Calculated properties

formula	space group	case	functional	result
monoclinic AlPb24Sn8Te32	Cm	spin polarization neglected	r²SCAN+rVV10	mass density 7.60 g/cm3; E_coh 3.27 eV/atom; total density of states (TDOS) at E_F 0.148 per eV per atom
hexagonal Na5P12Ru19	P-62m	-	DFT-r2SCAN	mass density 7.64 g/cm3; decomposition energy ΔE_d (compound minus competing phases) 41 meV atom⁻¹; E_coh 5.13 eV/atom; total density of states (TDOS) at E_F 0.57 per eV per atom